With r2SCAN+rVV10, we obtain for Y4S3 in No. 166 a color coordinate L* of 86, a colour parameter a* of -8, a colour coordinate b* of 21 and a C* (CIELAB color) of 23.